First-principles data

rock-salt YAs (Fm-3m) by PBEsol → bulk modulus 83 GPa